compound, symmetry, system, functional, energy relative to the Amm2 structure [meV/atom]
Hf2LaKO6, "Amm2, #38", initial symmetry: Cm (No. 8), MACE-MPA-0 (machine-learned potential), 0.00
ordered PbZr0.5Ti0.5O3, "R3m, #160", -, MACE-MPA-0 (machine-learned potential), 0.75
strontium titanate, "P4mm, #99", -, MACE-MPA-0 (machine-learned potential), 0.36
ordered Ba0.5Ca0.5ZrO3, "Cmmm, #65", -, PET-OMAD-S (machine-learned potential), -0.66